DFT results

compound, space group, system, functional, average volume per atom [A^3/atom]
V3W5Cu2, P-3, -, DFT (r2SCAN), 14
NbMoSn4, #180, no spin, DFT (r2SCAN), 22